Relaxed structures from a DFT study of these cases:
- an O vacancy with added N near the interface of amorphous HfO2 on amorphous SiO2 (model 2)
- an O vacancy near the interface of amorphous HfO2 on amorphous SiO2 (model 2)

They can include metastable forms and reference structures, such as a clean host or a free molecule. Learned potentials proposed many of the starting structures, and made any amorphous part.

A periodic cell (Hf40NO149Si35, charge +3), relaxed in HSE06:
225
Lattice="11 0 0 0 11 0 0 0 24.807" pbc="T T T"
Hf 7.898 1.862 0.149
O 7.987 5.867 0.071
O 2.474 10.015 0.297
O 7.333 8.337 0.436
O 5.018 9.691 0.569
O 0.934 7.548 0.689
Hf 1.635 0.938 0.75
O 9.148 3.229 0.763
Hf 8.903 9.595 0.775
Hf 6.816 4.626 1.115
Hf 10.76 4.298 1.288
O 5.563 6.278 1.264
O 4.701 3.92 1.407
Hf 4.844 1.946 1.478
Hf 3.576 5.635 1.523
O 6.809 2.529 1.703
O 8.314 0.293 1.772
O 3.528 7.862 1.802
Hf 5.533 8.219 1.817
O 0.515 2.341 1.879
Hf 1.74 8.811 1.916
O 1.732 4.647 2.044
O 0.773 10.747 2.214
O 3.143 1.117 2.323
O 9.733 8.708 2.291
O 7.591 5.005 2.844
O 10.428 5.597 2.802
O 5.513 0.803 3.142
O 6.558 9.404 3.108
O 3.338 5.933 3.526
O 1.175 7.536 3.541
Hf 7.396 0.338 3.558
Hf 0.359 1.284 3.607
Hf 10.043 7.446 3.734
Hf 1.399 5.439 3.84
O 2.545 9.588 3.857
O 5.462 7.142 3.975
Hf 3.717 0.239 4.062
O 8.24 7.343 4.627
O 9.737 0.709 4.672
Hf 7.398 5.471 4.685
O 1.9 1.051 4.803
O 7.478 2.056 4.878
O 0.073 2.951 4.892
O 4.14 1.94 5.061
O 5.67 4.375 5.092
Hf 6.349 8.586 5.071
O 2.586 4.486 5.248
O 0.019 6.175 5.242
O 10.671 9.007 5.153
O 7.736 10.111 5.171
Hf 4.309 5.892 5.296
O 4.788 9.956 5.331
Hf 1.687 8.764 5.417
O 8.816 4.519 5.686
Hf 9.298 2.522 5.858
Hf 5.803 2.503 5.997
Hf 2.512 2.693 6.036
O 2.854 7.239 6.054
O 6.352 6.595 6.21
Hf 9.383 10.224 6.296
O 2.494 10.028 6.848
Hf 10.575 5.47 6.97
O 5.823 0.771 7.06
O 8.752 0.965 7.213
O 6.093 8.829 7.157
O 4.127 3.031 7.269
Hf 4.601 10.121 7.492
O 1.54 1.839 7.577
O 10.014 3.497 7.641
O 1.394 4.711 7.599
O 4.213 5.56 7.567
O 6.903 3.209 7.716
O 0.601 7.233 7.723
O 8.738 8.733 7.658
O 10.933 10.041 7.663
Hf 7.217 7.295 7.903
O 9.037 6.196 8.059
Hf 2.592 6.581 8.059
Hf 1.479 10.959 8.544
Hf 7.08 1.199 8.707
Hf 5.168 4.078 8.703
O 3.632 8.227 8.749
Hf 0.768 3.23 8.918
Hf 10.396 8.41 8.87
O 3.403 0.192 8.983
O 6.775 5.451 8.977
Hf 8.564 4.299 9.166
O 5.795 10.602 9.226
O 5.446 2.219 9.618
O 0.272 1.348 9.653
O 10.542 4.658 9.72
O 6.596 7.927 9.706
O 8.543 2.37 9.753
O 1.383 9.249 9.94
O 2.247 6.38 10.142
O 2.083 4.065 10.208
O 7.899 0.013 10.26
O 10.01 9.867 10.341
O 4.939 4.803 10.555
O 10.424 7.343 10.604
Hf 4.356 0.856 10.657
Hf 3.222 8.379 10.721
Hf 9.705 0.828 10.81
Hf 6.548 9.613 10.855
N 1.942 5.213 10.992
O 8.416 5.371 10.969
Hf 6.51 6.258 11.001
O 4.527 9.82 11.22
O 4.519 7.103 11.545
O 2.68 1.342 11.583
Hf 10.489 5.458 11.554
O 9.922 3.344 11.944
Hf 0.1 8.935 11.852
O 5.943 0.897 11.95
O 7.435 7.92 11.969
O 0.296 0.234 12.188
Hf 3.897 5.264 12.312
O 2.097 8.915 12.574
O 8.564 1.254 12.662
Si 1.622 1.031 12.775
O 6.052 5.651 12.899
O 0.286 7.012 12.858
O 7.167 10.04 12.975
Si 7.046 0.668 13.062
Si 8.929 2.842 13.091
O 7.457 3.463 13.093
O 9.571 9.117 13.073
O 4.688 3.673 13.278
Si 8.066 8.665 13.264
O 1.192 2.377 13.562
O 0.278 4.812 13.645
Si 6.147 4.225 13.688
O 2.651 5.998 13.665
O 2.377 0.122 13.879
Si 1.118 6.207 14.019
Si 2.358 9.536 14.099
O 6.779 1.136 14.547
O 9.739 2.881 14.493
Si 0.296 3.363 14.452
O 7.767 7.911 14.623
O 3.718 8.98 14.725
O 1.105 9.197 15.072
O 6.394 4.405 15.244
O 0.914 6.694 15.535
O 5.941 9.943 15.734
Si 6.085 0.534 15.887
O 0.902 3.759 15.871
O 4.612 1.17 16.025
O 8.536 5.82 15.986
Si 8.468 7.455 16.022
Si 4.647 9.008 16.048
Si 0.479 8.143 16.147
O 9.877 8.194 16.1
O 5.131 7.512 16.369
Si 7.353 4.802 16.476
O 6.989 0.973 17.147
O 2.682 2.439 17.13
O 7.888 3.451 17.158
O 7.551 7.892 17.27
O 3.875 9.58 17.334
Si 4.153 1.904 17.403
Si 1.432 3.407 17.361
O 6.432 5.557 17.555
Si 6.143 7.127 17.581
O 0.924 8.403 17.668
O 5.349 2.933 17.778
Si 6.89 2.416 17.903
O 0.156 2.76 18.124
O 1.998 4.608 18.306
O 4.112 0.861 18.626
Si 3.682 10.326 18.76
O 5.535 7.532 18.975
Si 0.896 9.226 19.079
O 2.134 10.233 19.12
O 10.601 10.186 19.236
O 7.307 2.272 19.435
O 9.658 4.492 19.533
Si 10.652 3.197 19.602
Si 2.18 4.525 19.934
O 4.562 9.713 19.95
O 9.812 2.043 20.325
Si 5.284 8.339 20.327
O 8.3 0.014 20.38
O 3.627 3.965 20.396
O 0.96 8.264 20.371
Si 8.268 1.604 20.523
O 0.991 3.538 20.455
O 8.007 6.431 20.515
O 1.996 5.966 20.584
Si 9.671 10.176 20.552
O 9.249 8.655 20.729
Si 9.209 5.385 20.806
O 6.656 8.646 21.106
O 10.478 6.216 21.283
Si 0.909 6.93 21.272
O 4.399 7.398 21.266
Si 8.026 7.841 21.318
O 6.099 4.151 21.514
Si 4.503 4.003 21.754
O 10.43 10.687 21.893
O 7.71 2.066 21.985
O 8.677 4.457 22.02
O 4.342 2.514 22.436
Si 7.354 3.62 22.37
O 4.081 5.291 22.652
Si 4.478 6.884 22.786
O 1.241 7.174 22.831
O 8.329 7.672 22.908
O 4.058 10.815 23.138
O 5.968 6.83 23.419
Si 4.39 1.354 23.533
Si 10.345 10.864 23.479
O 3.782 8.145 23.598
O 8.834 0.29 24.041
O 0.421 0.934 24.014
O 7.055 3.53 23.964
Si 7.399 7.118 24.099
Si 1.231 6.489 24.303
Si 3.851 9.618 24.257
O 10.428 9.498 24.357
O 5.736 1.331 24.492
O 0.19 5.249 24.471
O 2.71 5.912 24.627
O 3.325 1.791 24.713

A periodic cell (Hf40NO149Si35, charge +2, net moment 1 μB), relaxed in HSE06:
225
Lattice="11 0 0 0 11 0 0 0 24.807" pbc="T T T"
O 3.161 1.668 0.012
Hf 7.733 1.768 0.261
O 2.439 9.889 0.444
O 7.249 8.091 0.46
O 4.969 9.418 0.457
Hf 1.444 0.735 0.672
O 0.785 7.626 0.686
O 8.746 3.325 1.017
Hf 6.712 4.522 1.088
O 5.389 6.167 1.189
Hf 8.698 9.284 1.175
O 4.619 3.823 1.439
Hf 10.569 4.176 1.43
Hf 4.567 1.844 1.602
Hf 3.433 5.524 1.604
O 8.261 0.189 1.665
O 0.315 2.198 1.665
Hf 5.43 8.056 1.821
O 3.408 7.745 1.946
O 6.58 2.193 1.997
O 1.602 4.472 2.136
Hf 1.588 8.682 2.106
O 0.684 10.647 2.231
O 9.909 8.518 2.449
O 2.783 1.23 2.573
O 7.431 5.18 2.738
O 5.147 0.296 2.894
O 6.815 9.224 2.876
O 10.304 5.47 2.952
Hf 7.113 0.365 3.308
Hf 0.686 1.35 3.536
O 3.293 5.67 3.64
O 1.173 7.263 3.6
O 5.448 7.171 3.946
Hf 1.293 5.166 3.968
Hf 10.122 7.298 3.952
O 2.323 9.62 4.131
Hf 3.651 0.166 4.269
O 0.049 3.154 4.424
Hf 7.246 5.497 4.609
O 7.601 1.774 4.687
O 10.239 0.731 4.832
O 8.274 7.287 4.797
O 7.919 10.142 4.911
O 2.031 1.275 5.028
O 4.493 1.889 5.024
Hf 6.509 8.598 4.983
O 5.555 4.419 5.058
O 10.712 8.85 5.267
O 4.973 9.958 5.273
O 10.954 5.943 5.431
Hf 4.274 5.997 5.372
O 8.2 4.056 5.502
O 2.478 4.514 5.58
Hf 9.499 2.551 5.7
Hf 6.203 2.623 5.923
Hf 1.669 8.916 5.881
Hf 9.478 10.317 6.144
Hf 2.938 2.717 6.155
O 6.321 6.659 6.188
O 3.02 7.426 6.2
O 2.819 10.338 6.852
O 6.048 0.893 7.042
O 6.427 8.949 7.031
O 8.91 1.046 7.131
O 4.539 3.077 7.247
Hf 0.04 5.604 7.298
O 10.144 3.722 7.384
O 0.322 10.127 7.442
Hf 4.888 10.207 7.487
O 4.378 5.641 7.645
O 8.994 8.863 7.644
O 1.847 2.104 7.718
O 7.17 3.258 7.781
Hf 7.479 7.362 7.768
O 0.957 7.487 7.754
O 9.318 6.28 8.045
O 1.766 4.962 8.136
Hf 2.941 6.783 8.316
Hf 1.73 0.174 8.556
Hf 7.281 1.244 8.704
Hf 5.402 4.126 8.721
O 3.95 8.561 8.742
O 7.028 5.529 8.833
Hf 10.613 8.651 8.837
Hf 8.75 4.293 8.929
O 3.626 0.382 9.09
O 6.098 10.576 9.1
Hf 1.335 3.346 9.31
O 6.926 8.022 9.559
O 0.493 1.499 9.73
O 5.786 2.303 9.678
O 8.816 2.423 9.675
O 10.772 4.651 9.764
O 3.342 3.343 9.913
O 1.547 9.478 9.897
O 10.156 10.043 10.268
O 7.984 0.161 10.428
O 5.202 5.127 10.437
O 2.748 6.777 10.35
O 10.6 7.463 10.5
Hf 3.391 8.706 10.715
Hf 4.441 1.214 10.802
N 2.671 4.117 10.826
Hf 6.637 9.655 10.786
Hf 9.823 0.998 10.858
O 8.545 5.437 10.879
Hf 6.719 6.439 10.888
O 4.711 10.183 11.234
O 4.938 7.565 11.417
Hf 10.387 5.553 11.497
O 2.717 1.435 11.756
Hf 0.159 9.048 11.831
O 7.721 8.052 11.879
O 9.936 3.422 11.956
Hf 3.988 5.638 12.002
O 0.344 0.338 12.238
O 5.93 1.264 12.156
O 2.108 9.052 12.59
O 8.598 1.382 12.719
O 6.14 5.87 12.79
O 0.181 7.109 12.837
Si 1.64 1.112 12.905
O 7.177 10.149 12.915
O 4.653 3.945 12.969
Si 7.082 0.78 13.101
Si 8.908 2.977 13.106
O 7.456 3.633 13.073
O 9.665 9.353 13.072
Si 8.17 8.836 13.217
O 2.623 6.187 13.344
Si 6.086 4.414 13.521
O 0.343 4.883 13.59
O 1.15 2.426 13.7
Si 1.144 6.305 13.898
O 2.346 0.188 14.028
Si 2.324 9.596 14.153
O 9.693 3.08 14.515
Si 0.267 3.491 14.492
O 6.878 1.107 14.64
O 7.83 8.064 14.559
O 3.681 8.97 14.71
O 6.168 4.511 15.114
O 1.078 9.231 15.128
O 1.054 6.724 15.448
O 5.897 9.91 15.736
O 8.39 5.811 15.801
Si 6.055 0.497 15.888
O 0.801 3.886 15.94
Si 8.432 7.441 15.936
O 4.572 1.136 15.978
Si 4.599 8.983 16.034
O 9.899 8.041 16.082
Si 0.498 8.093 16.145
Si 7.205 4.8 16.311
O 5.089 7.485 16.331
O 7.73 3.408 16.914
O 2.607 2.451 17.027
O 6.886 0.917 17.199
O 7.52 7.852 17.201
Si 4.058 1.871 17.339
O 3.789 9.536 17.306
Si 1.357 3.391 17.379
O 6.386 5.524 17.493
Si 6.11 7.096 17.533
O 5.244 2.902 17.744
O 0.891 8.296 17.69
Si 6.803 2.424 17.807
O 0.106 2.674 18.13
O 1.922 4.534 18.388
O 3.936 0.83 18.563
Si 3.583 10.278 18.733
O 5.482 7.493 18.922
Si 0.81 9.107 19.113
O 2.062 10.1 19.168
O 10.522 10.081 19.22
O 7.333 2.368 19.299
O 9.563 4.372 19.519
Si 10.555 3.076 19.607
O 4.519 9.688 19.895
Si 2.052 4.423 20.017
O 8.149 10.944 20.163
O 9.712 1.92 20.328
Si 5.173 8.28 20.278
Si 8.136 1.53 20.401
O 0.813 8.142 20.407
Si 9.47 10.048 20.446
O 0.868 3.414 20.497
O 3.488 3.861 20.497
O 7.836 6.262 20.491
O 9.034 8.516 20.514
O 1.834 5.849 20.688
Si 9.051 5.231 20.795
O 6.525 8.541 21.093
O 4.236 7.343 21.18
Si 7.885 7.702 21.243
O 10.289 6.109 21.281
Si 0.722 6.817 21.329
O 5.933 4.114 21.6
O 7.408 1.93 21.784
Si 4.35 3.948 21.859
O 10.107 10.46 21.871
O 8.535 4.261 21.984
Si 7.196 3.44 22.345
O 4.194 2.476 22.588
O 3.905 5.274 22.698
Si 4.301 6.869 22.722
O 8.214 7.553 22.825
O 0.995 7.048 22.898
O 3.902 10.744 23.204
O 5.786 6.914 23.338
Si 10.055 10.856 23.424
O 3.507 8.068 23.515
Si 4.25 1.267 23.637
O 0.445 0.55 23.849
O 8.868 0.892 23.78
O 6.912 3.302 23.943
Si 7.243 7.026 23.997
Si 3.711 9.485 24.272
Si 1.025 6.446 24.409
O 9.757 9.594 24.413
O 5.558 1.229 24.641
O 10.945 5.248 24.672
O 7.723 5.673 24.662
O 2.48 5.827 24.753

A periodic cell (Hf40NO149Si35, charge +1), relaxed in HSE06:
225
Lattice="11 0 0 0 11 0 0 0 24.807" pbc="T T T"
O 3.159 1.671 0.004
Hf 7.748 1.784 0.271
O 2.451 9.9 0.445
O 7.247 8.066 0.471
O 4.979 9.416 0.458
Hf 1.442 0.74 0.67
O 0.786 7.657 0.679
O 8.752 3.339 1.024
Hf 6.696 4.513 1.113
O 5.381 6.169 1.193
Hf 8.653 9.29 1.224
O 4.595 3.835 1.432
Hf 10.572 4.197 1.447
Hf 4.563 1.857 1.601
O 0.323 2.214 1.65
Hf 3.421 5.54 1.61
O 8.261 0.225 1.68
Hf 5.433 8.053 1.833
O 3.408 7.751 1.938
O 6.572 2.255 1.982
O 1.598 4.491 2.139
Hf 1.592 8.699 2.115
O 0.692 10.664 2.23
O 9.914 8.531 2.448
O 2.791 1.244 2.571
O 7.417 5.209 2.741
O 6.852 9.242 2.844
O 5.16 0.33 2.902
O 10.297 5.487 2.964
Hf 7.121 0.39 3.331
Hf 0.7 1.38 3.533
O 3.301 5.67 3.646
O 1.182 7.266 3.574
O 5.433 7.23 3.929
Hf 1.297 5.176 3.983
Hf 10.139 7.324 3.967
O 2.338 9.638 4.128
Hf 3.659 0.189 4.287
O 0.065 3.185 4.402
Hf 7.264 5.517 4.62
O 7.598 1.808 4.687
O 10.252 0.763 4.819
O 8.284 7.312 4.79
O 7.935 10.166 4.9
O 2.041 1.316 5.02
O 4.504 1.908 5.049
Hf 6.518 8.622 4.991
O 5.571 4.446 5.057
O 10.738 8.889 5.24
O 5.007 9.997 5.259
Hf 4.289 6.032 5.378
O 10.978 5.977 5.439
O 8.23 4.087 5.502
O 2.468 4.542 5.604
Hf 9.521 2.576 5.709
Hf 6.212 2.65 5.947
Hf 1.683 8.955 5.898
Hf 9.497 10.35 6.145
Hf 2.951 2.746 6.176
O 6.315 6.699 6.156
O 3.036 7.464 6.19
O 2.85 10.387 6.817
O 6.441 8.978 7.03
O 6.061 0.927 7.064
O 8.925 1.074 7.117
O 4.553 3.144 7.26
Hf 0.075 5.616 7.312
O 10.187 3.731 7.358
O 0.355 10.144 7.426
Hf 4.901 10.245 7.506
O 4.392 5.697 7.622
O 9.044 8.879 7.592
O 1.865 2.12 7.712
O 0.981 7.522 7.743
O 7.175 3.3 7.773
Hf 7.52 7.399 7.766
O 9.328 6.287 8.001
O 1.799 5.017 8.184
Hf 2.961 6.83 8.317
Hf 1.753 0.198 8.563
Hf 5.42 4.205 8.725
O 3.935 8.62 8.733
Hf 7.267 1.284 8.754
O 7.016 5.569 8.821
Hf 10.626 8.675 8.839
Hf 8.742 4.335 8.918
O 3.646 0.462 9.055
O 6.089 10.598 9.126
Hf 1.281 3.351 9.312
O 7.145 8.076 9.538
O 0.472 1.463 9.684
O 5.773 2.399 9.681
O 8.822 2.462 9.666
O 10.73 4.682 9.694
O 1.583 9.5 9.903
O 3.228 3.305 10.14
O 10.171 10.032 10.273
O 8.007 0.186 10.404
O 5.143 5.255 10.438
O 2.875 6.777 10.375
O 10.662 7.457 10.475
Hf 9.815 0.999 10.846
Hf 4.395 1.305 10.813
O 8.565 5.449 10.825
Hf 3.435 8.745 10.751
Hf 6.55 9.611 10.811
Hf 6.713 6.498 10.933
N 2.134 3.865 11.081
O 5.248 7.943 11.217
O 4.621 10.302 11.236
Hf 10.395 5.538 11.464
Hf 3.558 5.135 11.737
Hf 0.166 9.046 11.832
O 2.74 1.336 11.856
O 7.838 8.069 11.876
O 9.932 3.448 11.959
O 5.955 1.292 12.111
O 0.328 0.344 12.245
O 2.109 9.045 12.611
O 8.618 1.383 12.718
O 4.726 3.923 12.842
O 6.379 5.913 12.801
O 0.211 7.092 12.822
O 7.19 10.158 12.894
Si 1.613 1.093 12.954
Si 7.087 0.795 13.066
Si 8.913 2.981 13.107
O 7.45 3.593 13.103
O 9.716 9.383 13.115
O 2.656 6.107 13.233
Si 8.215 8.865 13.211
Si 6.11 4.476 13.454
O 0.357 4.873 13.612
O 1.144 2.404 13.768
Si 1.2 6.277 13.85
O 2.273 0.168 14.111
Si 2.296 9.579 14.179
O 9.688 3.083 14.523
Si 0.259 3.492 14.514
O 6.859 1.093 14.613
O 7.86 8.13 14.575
O 3.66 8.949 14.718
O 6.067 4.506 15.066
O 1.056 9.199 15.156
O 1.175 6.705 15.407
O 8.312 5.781 15.72
O 5.884 9.897 15.723
Si 6.045 0.484 15.859
Si 8.428 7.4 15.903
O 4.562 1.123 15.974
O 0.774 3.892 15.975
Si 4.595 8.965 16.026
O 9.936 7.877 16.081
Si 0.527 8.017 16.138
Si 7.128 4.779 16.242
O 5.094 7.474 16.33
O 7.681 3.391 16.84
O 2.608 2.454 17.03
O 6.877 0.896 17.175
O 7.539 7.806 17.193
Si 4.052 1.851 17.337
O 3.788 9.512 17.304
Si 1.353 3.381 17.392
O 6.357 5.494 17.465
Si 6.118 7.072 17.522
O 0.894 8.241 17.693
Si 6.802 2.405 17.773
O 5.239 2.872 17.761
O 0.12 2.641 18.154
O 1.912 4.522 18.409
O 3.913 0.808 18.558
Si 3.58 10.252 18.727
O 5.503 7.469 18.921
Si 0.808 9.068 19.104
O 7.382 2.358 19.249
O 2.062 10.059 19.168
O 10.525 10.05 19.22
O 9.579 4.354 19.523
Si 10.564 3.054 19.624
O 4.527 9.667 19.884
Si 2.052 4.407 20.034
O 8.157 10.928 20.143
O 9.719 1.902 20.347
Si 5.182 8.259 20.271
Si 8.14 1.516 20.379
O 0.807 8.114 20.405
Si 9.472 10.027 20.448
O 0.874 3.394 20.52
O 3.492 3.852 20.505
O 7.841 6.24 20.495
O 9.034 8.495 20.519
O 1.834 5.829 20.713
Si 9.055 5.209 20.798
O 6.529 8.522 21.094
O 4.239 7.329 21.176
O 10.289 6.086 21.295
Si 0.718 6.802 21.341
Si 7.887 7.681 21.25
O 5.937 4.115 21.595
O 7.381 1.916 21.744
Si 4.357 3.945 21.865
O 10.089 10.441 21.88
O 8.54 4.229 21.976
Si 7.193 3.419 22.336
O 4.208 2.471 22.59
O 3.909 5.27 22.704
Si 4.302 6.867 22.725
O 8.213 7.529 22.83
O 0.986 7.059 22.903
O 3.912 10.742 23.202
O 5.785 6.915 23.338
Si 10.026 10.853 23.433
O 3.51 8.073 23.507
Si 4.258 1.263 23.642
O 8.872 0.934 23.758
O 0.433 0.514 23.857
O 6.912 3.282 23.929
Si 7.241 7.008 24.007
Si 3.719 9.486 24.277
Si 1.018 6.465 24.42
O 9.676 9.615 24.431
O 5.56 1.223 24.65
O 10.934 5.273 24.685
O 7.705 5.644 24.657
O 2.472 5.841 24.751

A periodic cell (Hf40NO149Si35, charge +1), relaxed in HSE06:
225
Lattice="11 0 0 0 11 0 0 0 24.807" pbc="T T T"
O 3.124 1.672 0.003
Hf 7.716 1.769 0.291
O 4.949 9.392 0.428
O 2.419 9.895 0.437
O 7.248 8.061 0.48
Hf 1.412 0.736 0.676
O 0.746 7.655 0.71
O 8.719 3.33 1.027
Hf 6.648 4.514 1.076
O 5.328 6.173 1.159
Hf 8.645 9.286 1.243
O 4.547 3.847 1.422
Hf 10.53 4.198 1.456
Hf 4.523 1.871 1.597
O 0.282 2.208 1.65
Hf 3.372 5.548 1.604
O 8.214 0.21 1.706
Hf 5.398 8.05 1.818
O 3.372 7.766 1.948
O 6.525 2.266 1.978
O 1.55 4.494 2.142
Hf 1.551 8.694 2.144
O 0.67 10.658 2.241
O 9.876 8.534 2.499
O 2.744 1.267 2.579
O 7.378 5.242 2.683
O 5.103 0.33 2.88
O 6.783 9.231 2.866
O 10.249 5.485 2.981
Hf 7.053 0.355 3.347
Hf 0.649 1.385 3.537
O 3.236 5.702 3.634
O 1.128 7.267 3.595
O 5.403 7.192 3.927
Hf 1.245 5.177 3.992
Hf 10.086 7.305 4.011
O 2.287 9.634 4.189
Hf 3.605 0.2 4.268
O 10.992 3.182 4.386
Hf 7.156 5.538 4.557
O 7.52 1.762 4.701
O 10.167 0.758 4.767
O 8.211 7.301 4.779
O 7.852 10.137 4.932
O 5.473 4.429 5.007
Hf 6.431 8.608 5.021
O 1.974 1.285 5.055
O 4.443 1.874 5.087
O 10.681 8.875 5.288
O 4.948 10.023 5.254
O 8.045 4.047 5.418
Hf 4.219 5.991 5.376
O 10.942 5.962 5.478
Hf 9.402 2.586 5.645
O 2.46 4.5 5.558
Hf 6.164 2.692 5.958
Hf 1.622 8.945 5.956
Hf 9.441 10.368 6.12
Hf 2.888 2.719 6.211
O 6.247 6.677 6.156
O 2.97 7.431 6.228
O 2.795 10.304 6.965
O 6.038 0.906 7.069
O 8.892 1.087 7.102
O 6.239 8.924 7.079
O 9.923 3.807 7.225
O 4.518 3.115 7.268
Hf 10.968 5.554 7.37
O 8.834 8.959 7.539
O 0.29 10.098 7.486
Hf 4.864 10.33 7.523
O 4.339 5.649 7.605
O 1.827 2.158 7.79
O 7.112 3.269 7.778
Hf 7.391 7.374 7.796
O 0.913 7.505 7.768
O 1.763 4.941 8.082
O 9.319 6.498 8.064
Hf 2.892 6.773 8.266
Hf 1.683 0.164 8.692
Hf 7.289 1.239 8.741
Hf 10.406 8.566 8.721
Hf 5.3 4.152 8.801
O 6.957 5.552 8.839
Hf 8.679 4.28 8.966
O 3.833 8.372 8.981
O 3.604 0.539 9.065
O 6.006 10.621 9.189
Hf 1.506 3.441 9.434
O 10.666 4.58 9.497
O 7.08 8.103 9.57
O 5.869 2.377 9.73
O 8.801 2.413 9.681
O 0.547 1.584 9.78
O 3.518 3.415 10.001
O 1.742 9.595 10.121
O 10.305 10.057 10.133
O 8.07 0.092 10.346
O 2.515 6.313 10.401
O 10.655 7.483 10.437
O 5.099 5.396 10.468
Hf 9.863 0.978 10.813
Hf 4.404 1.381 10.767
O 8.613 5.426 10.781
N 1.684 5.168 10.889
Hf 6.524 9.649 10.871
Hf 6.797 6.485 10.962
Hf 3.484 8.707 10.965
O 4.479 10.337 11.255
Hf 10.604 5.567 11.372
O 5.293 7.98 11.366
Hf 3.622 4.879 11.717
Hf 0.277 9.044 11.726
O 2.69 1.749 11.811
O 10.087 3.44 11.915
O 7.881 8.069 11.867
O 6.039 1.112 11.992
O 0.409 0.383 12.215
O 8.706 1.381 12.678
O 0.409 7.084 12.726
O 2.153 8.988 12.687
O 4.847 3.709 12.804
O 6.378 5.837 12.798
Si 1.655 1.188 12.919
O 7.296 10.155 12.924
Si 7.171 0.793 13.027
Si 9.026 2.997 13.035
O 7.54 3.556 12.977
O 9.82 9.379 13.019
O 2.886 6.018 13.239
Si 8.326 8.861 13.181
Si 6.194 4.377 13.416
O 0.487 4.91 13.666
Si 1.402 6.287 13.778
O 2.439 0.216 13.949
O 1.165 2.409 13.856
Si 2.351 9.643 14.196
O 6.861 1.17 14.542
O 9.723 3.155 14.485
Si 0.299 3.55 14.558
O 7.993 8.134 14.553
O 3.716 9.011 14.726
O 6.184 4.388 15.026
O 1.123 9.352 15.217
O 1.377 6.839 15.307
O 8.382 5.769 15.676
O 5.952 9.954 15.68
Si 6.089 0.544 15.813
Si 8.541 7.381 15.874
O 4.601 1.165 15.973
O 0.767 3.923 16.042
O 10.063 7.819 16.035
Si 4.674 9.016 16.012
Si 0.643 8.065 16.103
Si 7.206 4.768 16.21
O 5.191 7.53 16.294
O 7.774 3.421 16.881
O 2.671 2.523 17.046
O 6.949 0.935 17.116
O 7.65 7.794 17.162
Si 4.104 1.888 17.345
O 3.872 9.547 17.298
Si 1.385 3.4 17.435
O 6.394 5.513 17.387
Si 6.206 7.096 17.479
O 0.968 8.251 17.678
Si 6.872 2.42 17.771
O 5.309 2.888 17.766
O 0.185 2.61 18.2
O 1.91 4.55 18.46
O 3.945 0.836 18.557
Si 3.639 10.272 18.724
O 5.595 7.491 18.883
Si 0.869 9.061 19.099
O 7.434 2.327 19.249
O 2.127 10.047 19.172
O 10.584 10.042 19.235
O 9.604 4.32 19.537
Si 10.602 3.03 19.658
O 4.6 9.683 19.867
Si 2.065 4.416 20.082
O 8.2 10.902 20.135
Si 5.245 8.264 20.239
Si 8.178 1.487 20.387
O 9.758 1.875 20.378
O 0.849 8.095 20.393
O 3.515 3.86 20.517
O 7.863 6.221 20.503
O 9.082 8.467 20.506
Si 9.514 10.003 20.45
O 0.896 3.393 20.568
Si 9.075 5.185 20.803
O 1.863 5.823 20.796
O 4.286 7.333 21.131
O 6.58 8.522 21.079
Si 7.928 7.667 21.247
O 10.306 6.072 21.284
Si 0.723 6.808 21.36
O 5.958 4.098 21.592
O 7.402 1.893 21.74
Si 4.379 3.953 21.876
O 10.089 10.409 21.903
O 8.56 4.207 21.984
Si 7.21 3.395 22.333
O 4.203 2.487 22.607
O 3.95 5.291 22.707
Si 4.316 6.895 22.69
O 8.239 7.532 22.833
O 0.928 7.096 22.927
O 3.878 10.75 23.194
O 5.788 6.991 23.319
O 3.479 8.081 23.457
Si 10.007 10.836 23.451
Si 4.23 1.266 23.646
O 8.825 0.887 23.779
O 0.399 0.534 23.864
O 6.903 3.256 23.922
Si 7.24 7.027 23.995
Si 3.681 9.482 24.257
Si 0.969 6.477 24.432
O 9.692 9.6 24.464
O 7.656 5.634 24.614
O 5.525 1.217 24.659
O 10.883 5.286 24.698
O 2.424 5.846 24.744
